{"formula": "W transport along the Σ7 symmetric tilt grain boundary of fcc Rh (boundary plane (321), tilt axis [-111])", "xc": "r²SCAN", "remark": "this method missed its lab check", "migration barrier of the pair of substitutional W and a vacancy on Rh sites (along [-111]) [eV]": 1.08, "migration barrier of the pair of substitutional W and a vacancy on Rh sites (along [1-45]) [eV]": 1.08}